## Ge3C in P3m1, trigonal
DFT (PBEsol) results
lattice constant a: 3.602 Å
lattice constant c: 12.21 Å